Calculated properties

PBEsol gives the neutral Cᵢ defect in Sn₂Si₄C₃Ge₃ [Pmm2] (24-atom cell) a density of states within about 0.4 eV of the Fermi level of 0.070 states/eV per atom.
PBE predicts that PtCdPb [P4/nmm] has a volume of 24 Å³ per atom.
HSEsol predicts that a neutral Ge vacancy (site 3 of 3) in Ge3Si3N8 [Pm] (28-atom cell) has a calculated widest gap near the Fermi level of 2.919 eV, a calculated gap between filled and empty levels of 0.000 eV, a net spin moment of the cell of 4 μB and a largest spin moment on one atom of 0.785 μB.
LDA gives the neutral Zrᵢ defect in Pb₃ZrTi₂O₉ [P4mm] (30-atom cell) a largest shift of a host atom of 1.001 Å.
PBEsol predicts that the C_{B} defect in ScRh₃B [R-3m] (1 in 7) has a lattice constant a of 5.752 Å, a lattice constant c of 7.048 Å, a mean distance from the doped site to its 6 nearest neighbours of 2.005 Å and a change in volume per atom of -0.261 %.
GFN1-xTB (tight binding) predicts that the In_{Pb} defect in PbTi₃O₈ [Cmmm] (1 in 4) has a calculated widest gap near the Fermi level of 1.433 eV and a calculated gap between filled and empty levels of 0.000 eV.
PBEsol predicts that In₂GaP₃ [Cmc2₁] has an electron effective mass of 0.07 electron masses.
revPBE predicts that a (001) film of MgHg₂ (about 14 Å thick (on the ordered crystal's own axes)) has a calculated band gap of 0.0 eV.
PBEsol predicts that TiHfZrNbO₈ [Pmmm] has a mean distance from Zr to its 6 nearest neighbours of 2.056 Å.
r2SCAN+D3(BJ) gives the Na_{K} defect in ordered Rb₀.₅K₀.₅H [R-3m] (1 in 7) a calculated widest gap near the Fermi level of 3.519 eV and a calculated gap between filled and empty levels of 3.519 eV.
PET-MAD-S 1.6 (machine-learned potential) gives the (001) surface of TaAg [P4/nmm] (12.1 Å film) a surface energy of 4.5 J/m².
rev-vdW-DF2 predicts that a sheet of PtTe [R-3m] (3 layers) has a density of states within about 0.2 eV of the Fermi level of 0.483 states/eV per atom.
PET-OMat-S (machine-learned potential) predicts that CuSn4 [Ccce] has a volume of 25 Å³ per atom.
revPBE predicts that the (111) surface of L12 Fe3Pt [Pm-3m] (8.6 Å film) has a calculated band gap of 0.0 eV.
PBEsol predicts that HfZr₂N₃(001) [I4/mmm] (20.4 Å film) has a surface energy of 1.7 J/m².
PBEsol predicts that CoAgAl(100) [I4mm] (7.3 Å film) (remark: doubtful: it includes the strain energy of another functional's geometry) has a surface energy of 2.1 J/m².
PBE+D3(BJ) gives InGaSSe [P3m1] a calculated band gap of 0.6 eV.
PBE predicts that a neutral Ta interstitial in BaTa3O6 [Cm] (30-atom cell, from the pure elements) (remark: doubtful: it includes the strain energy of another functional's geometry) has a formation energy of 4.5 eV.
PET-OMat-S (machine-learned potential) predicts that alpha-copper indium diselenide(110) (4.1 Å film) has a surface energy of 0.3 J/m².
PBE gives the neutral v_{Si} defect (site 1 of 4) in GeSi₂N₄ [Pm] (28-atom cell, from the pure elements) a formation energy of 11.1 eV.
HSE06@PBE gives ordered Ga₀.₅Al₀.₅N(11-20) [P3m1] (9.5 Å film) an ionization energy of 6.7 eV.
LDA predicts that a sheet of Sb₃GaSe₄Te₂ [Cm] (1 layer) (remark: doubtful) has an ionization energy of 5.1 eV.
r2SCAN+rVV10 gives a neutral Si vacancy in GeSiO4 [Cmmm] (24-atom cell) a net spin moment of the cell of 3.969 μB and a largest spin moment on one atom of 0.478 μB.
PBEsol predicts that ordered Ba₀.₂Sr₀.₈(0001) [R-3m] (17.2 Å film) has a surface energy of 0.4 J/m².